Computed values

| crystal | symmetry | functional | bulk modulus B [GPa] |
|---|---|---|---|
| Mg19Zn8N18 | P31m, no. 157 | DFT-r2SCAN | 127 |